crystal, system, theory, remark, result
amorphous InGaZnO4 (cooled at 270 K/ps), "O atom (bonded to 3 In at 2.04 to 2.15 Å), defect-free, quenched sample 8", r2SCAN, such values missed their lab check; a learned potential made the glass, electric quadrupole coupling constant C_Q of the O-17 nucleus 4.27 MHz; quadrupole asymmetry parameter η 0.35
non-crystalline In–Ga–Zn oxide with [In]:[Ga]:[Zn] = 2:3:1, "O atom (bonded to 2 In and 1 Ga; 1.62 Å from the defect) at interstitial H (charge -1; as a hydroxyl; nearest metals Ga at 2.5 Å, Ga at 2.6 Å, Ga at 2.6 Å, In at 2.9 Å and In at 2.9 Å)", HSE06 on r2SCAN geometries, "such values missed their lab check; a learned potential made the glass; it may ionize in a larger cell; metals trap two of the electrons, and in HSE06 such forms are almost never as stable as charge +1", electric quadrupole coupling constant C_Q of the O-17 nucleus 3.90 MHz
amorphous In-Ga oxide (In:Ga = 1:1), "O atom (bonded to 1 In and 2 Ga; 3.70 Å from the defect) at interstitial H (charge +1; as a hydroxyl; nearest metals In at 2.7 Å, In at 2.7 Å, In at 2.9 Å, Ga at 2.9 Å and In at 3.0 Å)", LAK on r2SCAN geometries, such values missed their lab check; a learned potential made the glass, electric quadrupole coupling constant C_Q of the O-17 nucleus 5.98 MHz
amorphous indium gallium oxide with an atomic In:Ga ratio of 3:1, "O atom (bonded to 1 In and 2 Ga; 3.87 Å from the defect) at an O vacancy holding one H (charge -1; as H on metal; the missing O was bonded to 3 In and 1 Ga; nearest metals Ga at 1.3 Å, In at 1.7 Å, In at 2.6 Å, In at 2.6 Å and In at 3.7 Å)", HSE06 on r2SCAN geometries, "such values missed their lab check; a learned potential made the glass; metals trap two of the electrons, and in HSE06 such forms are almost never as stable as charge +1", electric quadrupole coupling constant C_Q of the O-17 nucleus 6.03 MHz